With HSE06+D3(BJ), we obtain for Ca4Se3 in R-3m (remark: doubtful: it includes the strain energy of another functional's geometry) a ΔEf of -1.94 eV per atom.

Calculations on C9H6FNO3Se in P-1 with PBEsol+D3 yield a ΔEf of -0.02 eV per atom.